Q: What does DFT (LDA) give for In substituting for Ga (8-fold site) in MgNi4Ga3 (space group R-3m) (1 in 12)?
A: The D(E) averaged from about 0.4 eV below to about 0.4 eV above E_F is 0.488 states/eV per atom.

Q: What does DFT-r2SCAN give for a (110) slab of NbPd (space group P4/mmm) (11.8 Å thick film)?
A: The mean nearest-neighbour distance is 2.746 angstrom, the film thickness (nucleus to nucleus) is 9.759 angstrom and the min. internuclear distance is 2.707 angstrom.